Simulation summary

Calculations on the reaction Y-O + NH3 → Y-NH2 + H-O of one molecule with one Y-O bond in vitreous Y2O3 (for one 2.12 Å bond chosen for a low-energy transition state, attacked Y bonded to 5 O, leaving O bonded to 4 Y at 96°, 98° and 160° to that bond) with r2SCAN+rVV10 (remark: this method missed its lab check on reaction energies; a learned potential made the glass; other bonds change too; the search is unsure in glasses with a metal; the attacked bond doesn't fully break) yield a product-state energy with the free molecule plus empty glass as the zero of energy (negative = more stable) of -0.53 eV.
With rev-vdW-DF2, we obtain for the reaction Ti(N(CH3)2)3(Cp)* → Ti(N(CH3)2)2(Cp)* + N(CH3)2* on Si-terminated TiSi(210) (axes b < c < a) (remark: this method puts whole depositions too far uphill) a ΔE of reaction with adsorbates at infinite separation of -1.47 eV.
Calculations on the elementary step CH2OH* → CH2* + OH* over Al/Cu-terminated CuAl2(101) (θ phase) with r2SCAN+rVV10//rev-vdW-DF2 (remark: not checked against measurements) yield a ΔE of reaction with adsorbates at infinite separation of -1.31 eV.
Calculations on the etch step (*Ge)(*GeF)(*Si)SiF + F(g) → (*Ge)(*GeF)SiF2 + *Si• (F• breaking the Si-Si back bond) on Si0.5Ge0.5(100)(2×1) with one F per dimer atom (Si site, starting bonds (Å): F 1.59, Si 2.36, Ge 2.39, Ge 2.47, cell 1.22 nm²) with rev-vdW-DF2//r2SCAN+rVV10 (remark: not checked against measurements; its electronic state is in doubt; one random arrangement of the alloy) yield a reaction energy relative to the separated reactants, at the most favorable site found of -3.90 eV.